compound, space group, case, theory, calculated energy band gap [eV]
AgAu2InBi2, P-4m2, using the AgAu2InSb2 cell parameters, DFT-HSE06, 0.00